Computed values

| crystal | system | method | remark | Φ_bare [eV] |
|---|---|---|---|---|
| bare RuAl(110) | ordered monolayer of the alcohol C8H18O (R-OH → RO* + ½ H2, R = octyl), 3.99 molecules per nm², 1 per cell | optB88-vdW on rev-vdW-DF2 geometries | not checked against measurements; r2SCAN+rVV10's magnetism here may be an artefact; noisy by about 0.05 eV | 4.91 |
| bare Pt(111) | ordered monolayer of the alkyne C10H18 (R-C≡CH → RCC* + ½ H2, R = octyl), 5 molecules per nm², 1 per cell | optB88-vdW on rev-vdW-DF2 geometries | not checked against measurements; noisy by about 0.05 eV | 5.99 |
| bare Ir(111) | ordered monolayer of the thiol C11H25NS (R-SH → RS* + ½ H2, R = 11-aminoundecyl), 4.49 molecules per nm², 2 per cell | r2SCAN+rVV10 on rev-vdW-DF2 geometries | not checked against measurements | 5.64 |
| pristine (0001) facet of Ti | ordered monolayer of the phosphonic acid C12H27O3P (R-PO(OH)2 → RPO3H* + ½ H2, R = dodecyl), 3.85 molecules/nm², 2 per cell | optB88-vdW on rev-vdW-DF2 geometries | not checked against measurements; r2SCAN+rVV10's magnetism here may be an artefact; noisy by about 0.05 eV | 4.58 |
| uncoated W2N(001) in the tetragonal β-Mo2N structure type | ordered monolayer of the thiol C6H6S (R-SH → RS* + ½ H2, R = phenyl), 3.64 molecules/nm², 2 per cell | r2SCAN+rVV10 on rev-vdW-DF2 geometries | not checked against measurements | 3.92 |
| pristine (110) facet of Cu | ordered monolayer of the thiol C6H6S (R-SH → RS* + ½ H2, R = phenyl), 4.46 molecules/nm², 2 per cell | rev-vdW-DF2 | not checked against measurements | 4.72 |
| pristine (111) facet of Al | ordered monolayer of the phosphonic acid C18H39O3P (R-PO(OH)2 → RPO3H* + ½ H2, R = octadecyl), 3.63 molecules/nm², 1 per cell | optB88-vdW on rev-vdW-DF2 geometries | not checked against measurements; noisy by about 0.05 eV | 4.23 |
| pristine (111) facet of Au | ordered monolayer of the carboxylic acid C7HF5O2 (R-COOH → RCOO* + ½ H2, R = pentafluorophenyl), 3.92 molecules/nm², 2 per cell | optB88-vdW on rev-vdW-DF2 geometries | not checked against measurements; noisy by about 0.05 eV; without the herringbone reconstruction | 5.51 |
| bare RuO2(110) | ordered monolayer of the sulfonic acid C4H10O3S (R-SO3H → RSO3* + H*, R = butyl, H* on a surface anion), 2.55 molecules per nm², 1 per cell | optB88-vdW on rev-vdW-DF2 geometries | not checked against measurements; r2SCAN+rVV10's magnetism here may be an artefact; noisy by about 0.05 eV | 5.75 |
| pristine (110) facet of Nb | ordered monolayer of the thiol C4H10S (R-SH → RS* + ½ H2, R = butyl), 4.34 molecules/nm², 1 per cell | optB88-vdW on rev-vdW-DF2 geometries | not checked against measurements; noisy by about 0.05 eV | 4.71 |
| pristine (110) face of NiAl | ordered monolayer of the phosphonic acid C10H6F17O3P (R-PO(OH)2 → RPO3* + H2, R = 1H,1H,2H,2H-perfluorodecyl), 2.47 molecules/nm², 2 per cell | optB88-vdW on rev-vdW-DF2 geometries | not checked against measurements; noisy by about 0.05 eV | 4.88 |
| bare Mo(110) | ordered monolayer of the thiol C11H25NS (R-SH → RS* + ½ H2, R = 11-aminoundecyl), 4.77 molecules per nm², 1 per cell | optB88-vdW on rev-vdW-DF2 geometries | not checked against measurements; noisy by about 0.05 eV | 4.85 |
| pristine (111) facet of Pd | ordered monolayer of the phosphonic acid C18H39O3P (R-PO(OH)2 → RPO3H* + ½ H2, R = octadecyl), 5.09 molecules/nm², 1 per cell | optB88-vdW on rev-vdW-DF2 geometries | not checked against measurements; r2SCAN+rVV10's magnetism here may be an artefact; noisy by about 0.05 eV | 5.60 |
| bare WC(0001), ending in W | ordered monolayer of the carboxylic acid C5H10O2 (R-COOH → RCOO* + ½ H2, R = butyl), 4.55 molecules per nm², 1 per cell | optB88-vdW on rev-vdW-DF2 geometries | not checked against measurements; noisy by about 0.05 eV | 5.07 |
| theta-TaN(0001) terminated by Ta | ordered monolayer of the thiol C4H10S (R-SH → RS* + ½ H2, R = butyl), 5.38 molecules/nm², 2 per cell | optB88-vdW on rev-vdW-DF2 geometries | not checked against measurements; noisy by about 0.05 eV | 5.26 |
| pristine (0001) facet of Re | ordered monolayer of the thiol C8H18S (R-SH → RS* + ½ H2, R = octyl), 5.08 molecules/nm², 1 per cell | optB88-vdW on rev-vdW-DF2 geometries | not checked against measurements; noisy by about 0.05 eV | 5.25 |
| pristine (111) facet of Ni | ordered monolayer of the phosphonic acid C2H7O3P (R-PO(OH)2 → RPO3H* + ½ H2, R = ethyl), 3.85 molecules/nm², 1 per cell | optB88-vdW on rev-vdW-DF2 geometries | not checked against measurements; noisy by about 0.05 eV | 5.39 |
| pristine (110) facet of Ta | ordered monolayer of the thiol C11H22S (R-SH → RS* + ½ H2, R = undec-10-enyl), 5.21 molecules/nm², 2 per cell | optB88-vdW on rev-vdW-DF2 geometries | not checked against measurements; noisy by about 0.05 eV | 4.99 |
| pristine (0001) facet of Co | ordered monolayer of the thiol C6H5F9S (R-SH → RS* + ½ H2, R = 1H,1H,2H,2H-perfluorohexyl), 3.17 molecules/nm², 1 per cell | optB88-vdW on rev-vdW-DF2 geometries | not checked against measurements; noisy by about 0.05 eV | 5.23 |
| bare CoSi2(111), ending in a Si-Co-Si trilayer | ordered monolayer of the amine C8H19N (R-NH2 → RNH2*, R = octyl), 5.47 molecules/nm², 2 per cell | rev-vdW-DF2 | not checked against measurements | 5.31 |
| pristine (111) facet of Rh | ordered monolayer of the alcohol C18H38O (R-OH → RO* + ½ H2, R = octadecyl), 4.6 molecules/nm², 2 per cell | optB88-vdW on rev-vdW-DF2 geometries | not checked against measurements; noisy by about 0.05 eV | 5.46 |
| pristine (110) facet of W | ordered monolayer of the carboxylic acid C13H23F3O2 (R-COOH → RCOO* + ½ H2, R = 12,12,12-trifluorododecyl), 4.72 molecules/nm², 1 per cell | rev-vdW-DF2 | not checked against measurements | 5.07 |
| bare ZrN(100) | ordered monolayer of the thiol C10H5F17S (R-SH → RS* + ½ H2, R = 1H,1H,2H,2H-perfluorodecyl), 3.82 molecules per nm², 2 per cell | optB88-vdW on rev-vdW-DF2 geometries | not checked against measurements; noisy by about 0.05 eV | 2.70 |